Simulation summary

gas-phase dissociation TiF4(AsH3)⁺ (in loosely held pieces) → TiF4⁺ + AsH3 by ωB97M-V//ωB97X-D3(BJ) (remark: not checked against measurements) -> dissociation energy at 0 K 5.00 eV
fragmentation of gaseous HfOCl⁺ to HfO⁺ and a neutral Cl atom by ωB97M-V//ωB97X-D3(BJ) (remark: not checked against measurements) -> dissociation energy at 0 K 4.52 eV
the gas-phase dissociation SiF3(hfac)⁺ (rearranged) → SiF3 + hfac⁺ (rearranged), hfac: hexafluoroacetylacetonato by ωB97M-V//ωB97X-D3(BJ) (remark: not checked against measurements) -> dissociation energy at 0 K 4.24 eV
gas-phase release of a singly charged hydrogen cation from CF$_3$CH$_2$OH⁺ to form CF$_3$CHOH, parent molecule: 2,2,2-trifluoroethanol by ωB97M-V//ωB97X-D3(BJ) (remark: not checked against measurements) -> dissociation energy at 0 K 6.55 eV
gas-phase dissociation Rh(Me-amd)(CO)⁻ → Rh(CO) + Me-amd⁻, Me-amd: N,N'-dimethylacetamidinato by ωB97M-V//ωB97X-D3(BJ) (remark: not checked against measurements) -> dissociation energy at 0 K 2.38 eV
gas-phase dissociation Zr(CH2tBu)Cl3⁺ (rearranged) → ZrCl3 + CH2tBu⁺ (rearranged) by ωB97M-V//ωB97X-D3(BJ) (remark: not checked against measurements) -> dissociation energy at 0 K 0.57 eV
the gas-phase dissociation Si(nPr)(OMe)3⁺ → Si(nPr)(OMe)2⁺ + OCH3 by ωB97M-V//ωB97X-D3(BJ) (remark: not checked against measurements) -> dissociation energy at 0 K 1.96 eV
gas-phase reaction Si(SiH$_3$)F⁻ → SiF⁻ + SiH$_3$ by ωB97M-V//ωB97X-D3(BJ) (remark: not checked against measurements) -> dissociation energy at 0 K 2.91 eV
the gas-phase dissociation SnMe3(NHMe)⁺ → SnMe2(NHMe) + CH3⁺ by ωB97M-V//ωB97X-D3(BJ) (remark: not checked against measurements) -> dissociation energy at 0 K 5.15 eV
gas-phase dissociation Sb(vinyl)⁻ → Sb⁻ + C2H3 by ωB97M-V//ωB97X-D3(BJ) (remark: not checked against measurements) -> dissociation energy at 0 K 2.62 eV
gas-phase dissociation NEt⁻ → H2CN + CH3⁻, parent molecule: ethylnitrene by ωB97M-V//ωB97X-D3(BJ) (remark: not checked against measurements) -> dissociation energy at 0 K 1.13 eV
gas-phase dissociation BH2(NMe2)⁺ → BH2 + NMe2⁺ by ωB97M-V//ωB97X-D3(BJ) (remark: not checked against measurements; a ground state's spin is unsure; the ion is taken intact, though it has a lower isomer) -> dissociation energy at 0 K 5.35 eV